Simulation summary

At the LAK + defect scattering theory level, Ti-site Ge (Ge_Ti) in TiSi2 (Fddd) (axes labelled so that c > b > a) (remark: not checked against measurements) shows a direction-averaged residual resistivity per atomic percent in the dilute limit of 31.2 μΩ cm per at.%.

At the RPBE + defect scattering theory level, Sb on Ta's site in Ta (Im-3m) shows a dρ_0/dc (c → 0) of 6.78 μΩ cm per at.%.

At the LAK + defect scattering theory level, Nb vacancy in Nb3Al (Pm-3n) (remark: not checked against measurements; the lattice has imaginary phonons in one or more functionals; may not be converged with the cell's size) shows a dρ_0/dc (c → 0) of 21.9 μΩ cm per at.%.

According to LAK + defect scattering theory, Al-site Sb (Sb_Al) in AlRu (Pm-3m) (remark: not checked against measurements) has a dρ_0/dc (c → 0) of 0.451 μΩ cm per at.%.